Fe2PtNi (I-4m2) by TM (remark: doubtful: it includes the strain energy of another functional's geometry) → ΔEf -0.11 eV atom⁻¹
ordered Hg₀.₅Zn₀.₅S(010) surface (No. 33), d_slab = 15.9 Å by HISS → calculated Eg 2.57 eV
Pd₅Al₃ (No. 193), neutral vacant Pd site (15-fold site), 32-atom simulation cell by r²SCAN → density of electronic states g(E) within roughly 0.4 eV on either side of the Fermi level 0.321 states/eV per atom
La₄Ge₃ (No. 220), Bi incorporated on the Ge sublattice, site fraction 1/12 by r²SCAN → unit-cell parameter a 9.439 Å, mean dopant–neighbour distance over the 8 closest atoms 3.371 Å, volume change per atom 1.406 %
ordered Zr₀.₇₅Ti₀.₂₅PtPd₂ (No. 139) by r²SCAN (remark: doubtful: the average over energy may be far from the value at the Fermi level itself, and can even change the other way) → density of electronic states g(E) within roughly 0.4 eV on either side of the Fermi level 0.488 states/eV per atom
Ba₂FeSe (No. 11) by PBEsol+DMFT → largest screened d-shell local moment in the paramagnetic phase 2.516 μB, largest instantaneous d-shell magnetic moment 2.668 μB
CaMg6Y2 (P6/mmm) by r2SCAN+rVV10 → calculated Eg 0.00 eV
GdAgCu₄ (No. 216), Mn incorporated on the Cu sublattice, site fraction 1/16 by HSE → ΔE_sub 0.27 eV
PtAl2, (311) film, about 7 Å thick by DFT-LDA → density of electronic states g(E) within roughly 0.2 eV on either side of the Fermi level 0.536 states/eV per atom
Y₂CI₂ (No. 164) by MS1 → directional harmonic mean hole mass ⟨1/mh*⟩⁻¹ 0.507 mₑ
FeCoSn4 (I422), neutral Co vacancy, 24-atom cell, from the pure elements by MACE-MPA-0 (machine-learned potential) → formation enthalpy 0.46 eV
Zr₆AlAs₂, (101̄0)-oriented film, film thickness ~13 Å, plane indexed on the ordered lattice by HISS → vacuum work function 3.35 eV
Pt₃Sn₂ (No. 63), neutral vacant Sn site (8-fold site), in the platinum-rich limit, using a cell of 30 atoms by r²SCAN → formation enthalpy 1.12 eV
SrSnTeO6 (P312), (11-20) surface, 8.0 Å film by HISS+SOC → ionisation energy 8.58 eV
CoAgSb2 (P-3m1) by HSE → mean atomic volume 20.0 Å³ per atom
ordered GaAs₀.₅Sb₀.₅ (No. 31) by HSE → unit-cell parameter a 4.182 Å, unit cell dimension b 16.72 Å, c 5.906 Å, mass per unit volume 5.406 g cm⁻³, average nearest-neighbour interatomic distance 2.511 Å, minimum nearest-neighbour distance 2.461 Å
RhGaSe3, sheet by r²SCAN → ionisation energy 5.81 eV
Au₃In₃Sb(0001) surface (No. 148), d_slab = 11.2 Å by HSEsol (remark: doubtful: it includes the strain energy of another functional's geometry) → surface energy 0.54 J m⁻²
SrSiO₃ (No. 221), Ir incorporated on the Si sublattice, 12.5% Ir substitution by GGA-PBEsol → net spin magnetic moment per cell 1 μB, highest spin magnetic moment among all atomic sites 0.419 μB
CaAuInGa (No. 36) by r²SCAN → unit-cell parameter a 4.555 Å, unit cell dimension b 10.60 Å, c 7.178 Å, mass per unit volume 8.082 g cm⁻³, average nearest-neighbour interatomic distance 2.844 Å, minimum nearest-neighbour distance 2.737 Å
MgAg₄Al₂(0001) surface (No. 166), d_slab = 6.9 Å by WC → density of electronic states g(E) within roughly 0.2 eV on either side of the Fermi level 0.289 states/eV per atom
Sn₃SbBi₃ (No. 2), Al incorporated on the Sn sublattice (site 2 of 3), 16.7% Al substitution by r²SCAN → unit-cell parameter a 7.024 Å, unit cell dimension b 6.961 Å, c 9.329 Å, mean dopant–neighbour distance over the 6 closest atoms 2.974 Å, volume change per atom -2.258 %
BaEu₃H₄Cl₄ (No. 107) by PBEsol+SOC → highest spin magnetic moment among all atomic sites 6.609 μB, maximum on-site orbital magnetic moment (absolute value) 0.110 μB, mixing enthalpy with respect to P4/nmm EuHCl and P4/nmm BaHCl 23.83 meV per atom
ordered InSe₀.₇₅S₀.₂₅ (No. 6), 2D sheet, 2 monolayers by rVV10 → cleavage energy 0.33 J m⁻²
CsCl-type RhIn by LDA+SOC → calculated Eg 0.00 eV
Nb₈Ir(110) surface (No. 139), d_slab = 6.8 Å by GGA-PBEsol → density of electronic states g(E) within roughly 0.2 eV on either side of the Fermi level 1.070 states/eV per atom
Al₃PO₇ (No. 160), neutral vacant Al site, 33-atom simulation cell by AM05+SOC → net spin magnetic moment per cell 2.999 μB, highest spin magnetic moment among all atomic sites 0.548 μB, maximum on-site orbital magnetic moment (absolute value) 0.013 μB
ZrSn2SSe5 (Cm) by r²SCAN (remark: doubtful: it includes the strain energy of another functional's geometry) → ΔEf -0.79 eV atom⁻¹
La2Cu2Ga (C2/m), Zn substituting for Cu, 1 in 14 by HSE (remark: doubtful: it includes the strain energy of another functional's geometry) → ΔE_sub -0.15 eV
BeCdO₂ (No. 122) by HSE03 → calculated Eg (direct) 2.800 eV
Mg₆Y₃ScCo₄ (No. 8) by r²SCAN → density of electronic states g(E) within roughly 0.4 eV on either side of the Fermi level 0.755 states/eV per atom, mixing enthalpy with respect to Cmmm Mg₃Y₂Co₂ and Cmmm Mg₃Sc₂Co₂ 9.840 meV per atom
trirutile WV₂O₆(100) surface, d_slab = 4.6 Å by r²SCAN → average nearest-neighbour interatomic distance 1.824 Å, extent of the slab's atomic coordinates along the surface normal 4.447 Å, minimum nearest-neighbour distance 1.780 Å